Computed values

Formula, Space group, Theory, Remark, Incompressibility [GPa]
BaCaMg, "I4mm, tetragonal", WC, doubtful: it relaxed to a cell whose proportions differ from the given one's by over 8%, 21
TaGeP, P4/nmm, hybrid DFT (HSE06), -, 179
Be3CdSeTe3, "R3m, rhombohedral", DFT-PBEsol, -, 55
VHf2MoC4, "Pmmm, orthorhombic", MACE-MPA-0 (machine-learned potential), -, 287
Hf2ZrRh, P4/mmm, SevenNet-0 (machine-learned potential), -, 112
Y3Pt2Zn, "P4/mmm, tetragonal", DFT-PBEsol, -, 98
SrSiNb2O8, "C2/m, monoclinic", SevenNet-0 (machine-learned potential), -, 58
In2Ga3As4Sb, "Cm, monoclinic", GFN1-xTB (tight binding), -, 59
NbCr2C2, "R-3m, rhombohedral", MACE-MPA-0 (machine-learned potential), -, 241
Hf5S2Se6Te2, P3m1, rVV10, -, 34
ZrTiNi2Cu2In2, P-4m2, MACE-MPA-0 (machine-learned potential), -, 131
Mg3Al2O6, R3m, DFT-PBEsol, -, 159